[r²SCAN molecular dynamics] Si2N2O, recoiling O atom, sinoite structure, axes c < b < a, bonded to 2 Si, 200-atom cell at 0 K, kicked about 3° off [0-10], 100° from pointing at a bonded neighbour, one trajectory after a recoil of 13.1 eV: potential energy relative to the perfect crystal at 2.68 fs = 0.51 eV, potential energy relative to the perfect crystal at 4.48 fs = 1.40 eV, potential energy relative to the perfect crystal at 6.29 fs = 2.58 eV, potential energy relative to the perfect crystal at 8.17 fs = 3.90 eV, potential energy relative to the perfect crystal at 12.26 fs = 6.33 eV, potential energy relative to the perfect crystal at 18.45 fs = 8.74 eV
[HSE06 (relaxed in HSE06)] fluorine interstitial (F_i) in a-In-Ga-Zn-O with In:Ga:Zn = 3:2:1, site occupied as fluoride at defect charge -1, F sitting 2.00 and 2.40 Å from two Zn cations and 2.26 Å from one In, electron chemical potential at the CBM, ½F2 reference state (remark: a learned potential made the glass; not checked against measurements; one site in one model): formation energy of the defect in the -1 charge state = -3.08 eV
[PBE0-D3(BJ)//ωB97X-D3(BJ)] ionizing collision of an electron with a free MgH2 molecule producing MgH + H⁺ + 2e (remark: not checked against measurements): thermodynamic threshold (T = 0 K) = 16.42 eV
[RPBE//rev-vdW-DF2] atomic Ti adsorbed on Si-terminated C49-TiSi2(021) (axes a < c < b) (remark: the same calculation in rev-vdW-DF2 missed its lab check): formation energy against Ti(s) = -0.49 eV
[rev-vdW-DF2] Pt adatoms on Pt(111), surface cell area 1.29 nm² (remark: not checked against measurements; lies above a mixture of thinner and denser layers in rev-vdW-DF2): mean formation energy per adsorbate under Pt-rich conditions (μ_Pt of the bulk solid) at 2.3 nm⁻² = 0.82 eV, mean formation energy per adsorbate under Pt-rich conditions (μ_Pt of the bulk solid) at 4.7 nm⁻² = 0.62 eV, mean formation energy per adsorbate under Pt-rich conditions (μ_Pt of the bulk solid) at 7.0 nm⁻² = 0.45 eV, mean formation energy per adsorbate under Pt-rich conditions (μ_Pt of the bulk solid) at 9.3 nm⁻² = 0.32 eV, mean formation energy per adsorbate under Pt-rich conditions (μ_Pt of the bulk solid) at 11.7 nm⁻² = 0.20 eV
[RPBE//rev-vdW-DF2] reaction 2 NiCp2(g) + SiH3CH3(g) → Ni2Si(s) + 4 CpH(g) + 1/2 C2H4(g) (remark: this method missed its lab check, putting depositions too far uphill): electronic energy of reaction = -2.57 eV, ΔrG at 200 °C, pi = 1 bar for every gas = -3.44 eV, ΔrG at 300 °C, pi = 1 bar for every gas = -3.65 eV, ΔrG at 400 °C, pi = 1 bar for every gas = -3.85 eV
[r²SCAN-D4//ωB97X-D3(BJ)] gas-phase dissociation ZrCpCl2 → ZrCpCl + Cl (remark: not checked against measurements): energy required to break the bond at T = 0 K = 5.11 eV
[rev-vdW-DF2] Ta((CH3)3CN)(N(CH3)2)2(NH) adsorbed on N-terminated ε-TaN(10-11) (remark: this method missed its lab check): formation energy (reference phases: Ta(s), CH4(g), NH3(g), H2(g)) = 1.19 eV